With WC, we obtain for CuMgScZn in F-43m a volume per atom of 16.3 Å^3/atom.

Calculations on BaGa in R-3m (-3% uniaxial strain along [11-20]) with r²SCAN yield a c of 27.64 Å, a density ρ of 4.462 g/cc, an average nearest-neighbour interatomic distance of 2.995 Å, a distance from barium to the closest atom in its first coordination shell of 3.468 Å, a maximum distance from Ba to its first-shell neighbors of 3.540 Å and a mean transverse normal strain of 0.384 %.

Calculations on Sr2Cd3O5 in Immm with mBEEF (remark: doubtful: it includes the strain energy of another functional's geometry) yield an enthalpy of formation of -1.79 eV atom⁻¹.

Calculations on CdGeO5Zr in C2/c with HSE yield a lowest optical-branch frequency at the BZ center (negative for an imaginary mode) of -38.41 cm-1.

With r²SCAN, we obtain for Hg4CdSe4Te in Imm2 (on the lattice of Hg4ZnSe4Te) a calculated bandgap of 0.00 eV.

With MS-PBEl, we obtain for NbSe2Te2W in P3m1 a calculated bandgap of 0.00 eV.

With r2SCAN+SOC, we obtain for AgAuSe6Sr2Y2 in Amm2 an electron effective mass m* of 0.84 m₀.

Calculations on Al4CuRu in R-3m with GGA-PBEsol yield a density of states within about 0.2 eV of the Fermi energy of 0.377 states/eV per atom, a modulus of rigidity (Hill average) of 47.27 GPa, a polycrystalline Young's modulus (Hill) of 124.2 GPa, a C11 of 175.9 GPa, a C12 of 79.24 GPa and a C13 of 71.91 GPa.

Calculations on CuNiTe in P4/nmm with GGA-PBEsol yield a volume per atom of 15.5 Å^3/atom.

Calculations on CuMgPdY in F-43m with r²SCAN yield a density of states within about 0.2 eV of the Fermi energy of 0.612 states/eV per atom, a Fermi velocity averaged over the Fermi surface of 6.127 10⁵ m/s, a modulus of rigidity (Hill average) of 21.51 GPa, a polycrystalline Young's modulus (Hill) of 59.49 GPa, a C11 of 118.3 GPa and a C12 of 67.39 GPa.

Calculations on BaIS in Immm with TPSS (remark: doubtful) yield an orientationally averaged effective hole mass (harmonic average) of 3.812 m₀.

With r²SCAN, we obtain for Ba4Pd4Se3Te in Imm2 a volume per atom of 26.6 Å^3/atom.

Calculations on As2BaLi4 in R-3m with GGA-PBEsol yield a ΘD (elastic) of 342.2 K.

Calculations on As2CuMn2O8 in P-1 with MACE-MPA-0 (machine-learned potential) yield a modulus of rigidity (Hill average) of 26.59 GPa, a polycrystalline Young's modulus (Hill) of 70.05 GPa, a Hill-averaged Poisson ratio of 0.318, a longitudinal acoustic velocity (polycrystalline average) of 4.853 km/s, a polycrystalline transverse sound velocity of 2.509 km/s and a ΘD (elastic) of 349.9 K.

Calculations on OPb in Pnma (at 2 GPa) with LDA yield a lowest optical-branch frequency at the BZ center (negative for an imaginary mode) of 15.50 cm-1.

With GGA-PBEsol, we obtain for Al3GaO10Si2 in Pnn2 an electron effective mass m* of 0.42 m₀.

Calculations on Br4HfI2Rb2 in C2/m (on the lattice of Rb2TiBr4I2) with r²SCAN (remark: without LO-TO splitting) yield a top zone-centre optical mode of 199 cm-1.

With r²SCAN, we obtain for F3Na3O3Te in R3 (at 6 GPa) (remark: without LO-TO splitting) a top zone-centre optical mode of 826 cm-1.

Calculations on BeGe2PSb3Zn in P1 (on the lattice of BeZnSi2Sb3P) with HISS yield a calculated Eg (direct) of 1.199 eV.

With rev-vdW-DF2, we obtain for Al2CdTe4 in I422 a volume per atom of 31.4 Å^3/atom.

Calculations on MgPd5Al4 in P4/mmm with GGA-PBEsol yield a C33 of 167.4 GPa, a C44 of 78.12 GPa, a Hill-averaged Poisson ratio of 0.353, a longitudinal acoustic velocity (polycrystalline average) of 5.213 km/s, a polycrystalline transverse sound velocity of 2.483 km/s and a ΘD (elastic) of 341.6 K.

With DD-r2SCANH, we obtain for LuNaPo2 in R-3m a calculated bandgap of 2.02 eV.

With HSE, we obtain for GaMnPd2 in Fm-3m a density of states within about 0.2 eV of the Fermi energy of 0.347 states/eV per atom, a spin polarization near the Fermi level of -13.41 % and a maximum spin magnetic moment on a single atom of 4.431 μ_B.

Calculations on ScIrCu6 in Fm-3m with HSE (remark: doubtful: it includes the strain energy of another functional's geometry) yield an enthalpy of formation of -0.03 eV atom⁻¹.